Simulation summary

LaSn (Cmcm) by r²SCAN → mean on site force constant (La) 83 N/m, mean on site force constant (Sn) 77 N/m